Computed values

1. otherwise H-covered Si(110), band of the bend of GeH bonded to two Ge and two Si (2 modes per cell) at the reacting site after the step GeH3* → GeH* + H2(g) (at two bonded surface atoms (Ge-GeH3 and Ge-H)), 1.3 nm² cell: PBEsol (remark: not checked against measurements; the product may have lower forms; rough, from few k-points) absolute IR intensity A per cell (E ∥ surface, both directions summed) 380 km/mol
2. Ir(cyclo[C(CHCH3)CHCHCHCH])(chd) adsorbed on Ir(211), chd: 1,3-cyclohexadiene: optB88-vdW//rev-vdW-DF2 (remark: the same calculation in rev-vdW-DF2 missed its lab check) energy of formation from Ir(s), CH₄(g) and H₂(g) 8.84 eV
3. S_ads on the Se surface of free-standing monolayer 2H-WSSe (Janus): rev-vdW-DF2 lowest-energy charge state for a mid-gap Fermi level 0.00 e
4. Mo (Im-3m, no. 229), solute Co on the (110) surface, unreconstructed, with the step along [1-11], on the vicinal (5 4 -1) surface with terraces 11.5 Å wide, one Co per 8.1 Å of step, with Co attached to the step as an adatom: PBEsol (remark: converged only to about 0.04 eV) ΔΦ relative to the clean surface 0.03 eV